Calculated properties

Within PBEsol ΔSCF on r2SCAN+rVV10 geometries, a Cl atom (bonded to 3 Ru of the surface) of the adsorbed product of the step HfCl4 → HfCl3* + Cl* on Ru(0001), with a quarter layer of O in hcp hollows (2×2) (coverage 0.99 per nm²) (remark: its lab check passed, but had no case like this; the product may have lower forms) is found to have a core-level Cl 2p3/2 binding energy (from the Fermi level, calibrated to one measured line) of 198.64 eV.
Within harmonic transition-state theory on RPBE//rev-vdW-DF2, the reaction Al(N(CH3)2)(Cp)* → Al(N(CH3)2)* + (Cp)* on Al-terminated Al3Ta(110) is found to have a log10 of the forward rate constant in s⁻¹ (200 °C) of -1.0, a log10 of the forward rate constant in s⁻¹ (300 °C) of 1.4, a log10 of the forward rate constant in s⁻¹ (400 °C) of 3.0 and a log10 of the backward rate constant in s⁻¹ (300 °C, per site at unit coverages) of 5.5.
cobalt disilicide (CoSi2) (space group Fm-3m) (cubic fluorite phase, [111] tensile loading, zero lateral and shear stresses) was studied in DFT (PBEsol), where its true tensile stress (at 12.5% tensile strain) equals 16.9 GPa, its true tensile stress (at 15% tensile strain) equals 21.2 GPa, its true tensile stress (at 17.5% tensile strain) equals 25.0 GPa, its true tensile stress (at 20% tensile strain) equals 28.2 GPa and its true tensile stress (at 22.5% tensile strain) equals 30.7 GPa.
Within r2SCAN+rVV10, the reaction Si-O + H2 → Si-H + H-O of one molecule with one Si-O bond in Si22C22O33H66 supercell representing low-k OSG (SiCOH) with one terminal methyl per Si (a single typical 1.63 Å bond between the attacked Si (bound to 3 O, 1 C) and the leaving O (bound to 2 Si, bond angle 133°)) (remark: this method missed its lab check on reaction energies; the glass is a bond-switching model) is found to have a reaction energy (from the free gas and the empty glass, negative if favourable) of 1.21 eV.
Within HSE06 on r2SCAN geometries, an O atom (neighbours Ga at 1.83 Å (which has 4 O), Zn at 2.04 Å (4 O), Zn at 2.11 Å (4 O), In at 2.33 Å (6 O); 2.58 Å from the defect) at interstitial H (charge 0; as H on metal; nearest metals Zn at 1.7 Å, Zn at 2.7 Å, Zn at 2.8 Å, Ga at 2.9 Å and Zn at 3.0 Å) in am-InGaZnO4 (remark: a learned potential made the glass; this form is never the stable one in HSE06) is found to have an isotropic ¹⁷O hyperfine coupling of -23.1 MHz, a principal ¹⁷O hyperfine value (smallest in size) of -12.8 MHz, a principal ¹⁷O hyperfine value (middle in size) of -12.9 MHz and a principal ¹⁷O hyperfine value (largest in size) of -43.6 MHz.
Within CCSD(T)//ωB97X-D3(BJ), I atom loss from gaseous IrO2I2 to form IrO2I (remark: not checked against measurements; some of this molecule's thresholds have a large triples correction) is found to have a bond dissociation energy at 0 K of 0.33 eV.
An ordered monolayer of the amine C12H27N (R-NH2 → RNH2*, R = dodecyl) on unmodified cobalt (0001) (molecular coverage 4.76 nm⁻², 1 per periodic cell) was studied in rev-vdW-DF2, where its number of gauche bonds in the tails equals 0 per cell, its mean number of bonds to the surface equals 1 per molecule and its bond length from the molecule's N to the surface's Co equals 2.13 Å.
As on Ga's site in wurtzite GaN (space group P63mc) (charge +1, spin 1/2, about C3v symmetry, nucleus: Ga with 4 N at 1.93 to 1.99 Å, 5.17 Å from the atom with the most spin, mean of 3 alike) was studied in r2SCAN on HSE06 geometries (remark: this charge is never the stable one), where its quadrupole coupling eQVzz/h of ⁶⁹Ga equals 18.9 MHz and its net spin on the atom (in its Voronoi cell) equals 0.009 electrons.
polar orthorhombic (Pca21) ZrO2 with uncompensated vacancies on 3.12% of the O sites ((111) film at 0% biaxial strain, Zr32O62 cell, single domain, axis 1 the long one and 3 along the polarization as counted from fluorite) was studied in r2SCAN+rVV10 (remark: not checked against measurements), where its elastic constant C11 equals 372 GPa, its elastic constant C22 equals 371 GPa, its elastic constant C33 equals 335 GPa, its elastic constant C23 equals 117 GPa, its elastic constant C13 equals 109 GPa and its elastic constant C12 equals 150 GPa.
Within transition-state theory on ωB97M-V//r2SCAN+rVV10, (cyclopentadienyl)tris(dimethylamido)hafnium adsorbed on a full inhibitor layer of 1,2,4-triazole (bound by triazole + NH2* → C2H2N3* + NH3; 3.4 per nm²), less one molecule per cell, on amorphous Si3N4 film surface with NH2 and NH site densities of 4.3 and 4.3 nm⁻², respectively (A = 1.16 nm², P = 10 Pa) (remark: not checked against measurements; one patch of a glass that a learned potential made; the slab has a lower form; with estimated vibrations) is found to have a log10 of the equilibrium fractional coverage by the intact molecule, ignoring reactions (250 °C) of -3.5.
Within r2SCAN-D4/SMD//B3LYP-D4, the aqueous reaction CH3COOH + Si(OH)3(NH2) → Si(OH)3(OC(O)(CH3)) + NH3 (undissociated molecules at 1 mol/L in pure water, no explicit solvent) (remark: checked against only a few measurements) is found to have a Gibbs energy of reaction at 25 °C of -22.6 kJ/mol.
An O atom (neighbours Zn at 2.09 Å (which has 4 O), In at 2.16 Å (5 O), In at 2.17 Å (6 O), In at 2.22 Å (5 O); 2.58 Å from the defect) at an O vacancy holding one H (charge +1; as H on metal; the missing O was bonded to 3 In and 1 Zn; nearest metals In at 2.1 Å, In at 2.3 Å, Zn at 2.4 Å, In at 2.7 Å and Zn at 3.1 Å) in amorphous In-Ga-Zn-O (In:Ga:Zn = 4:2:3) was studied in DFT (r2SCAN) (remark: not checked against measurements; a learned potential made the glass; without the cell's charged background, about 0.2 eV higher per unit of positive charge; with the core hole its sign may differ), where its initial-state O 1s binding-energy shift (relative to its element's mean in the defect-free film) equals 0.08 eV and its initial-state O 1s binding-energy shift (relative to the same atom without the defect) equals 0.46 eV.
The ligand transfer F* + Al(CH3)3 → CH3* + AlF(CH3)2, which hands CH3 to a top Zn atom (originally bonded to 5 F) on (110)-oriented ZnF2 surface (1.65 nm² surface cell) was studied in RPBE//r2SCAN+rVV10 (remark: r2SCAN+rVV10 missed its lab check on barriers; a lower path may exist; no saddle was found; the barrier may be largely the molecule's release from another site), where its activation barrier (from the adsorbed state) equals 0.19 eV.
Within PBEsol ΔSCF on r2SCAN+rVV10 geometries, a C atom (bonded to 2 H, C and Si) of intact adsorbed Si(nPr)(OMe)3 on hydroxylated monoclinic HfO2(-111) surface (2.3 terminal OH/nm², 2.3 bridging OH/nm²) (0.76 nm⁻² coverage) (remark: its lab check passed, but had no case like this) is found to have a core-level C 1s binding energy (from the vacuum level of the adsorbate-free surface, calibrated to one measured line) of 288.97 eV.
Within PBEsol + Boltzmann transport with a constant mean free path, D022 Al3Hf (space group I4/mmm) (r2SCAN structure) (remark: not checked against measurements) is found to have a transverse orbital magnetoresistance Δρ/ρ (averaged over three axes, with field times mean free path at 100 T nm) of 0.61 %, a transverse orbital magnetoresistance Δρ/ρ (averaged over three axes, with field times mean free path at 1000 T nm) of 24 %, a longitudinal orbital magnetoresistance Δρ/ρ (averaged over three axes, with field times mean free path at 100 T nm) of 0.27 % and a longitudinal orbital magnetoresistance Δρ/ρ (averaged over three axes, with field times mean free path at 1000 T nm) of 9.5 %.
Within hybrid DFT (HSE06), F on Se's site in free-standing monolayer PdSe2 (pentagonal) (remark: a hybrid suits the metal reservoir poorly; a lower bound, as the guest's own compounds aren't counted; not checked against measurements) is found to have a formation energy when neutral (Se-rich, with F from F2 gas) of -0.46 eV and a formation energy when neutral (Pd-rich, with F from F2 gas) of -1.11 eV.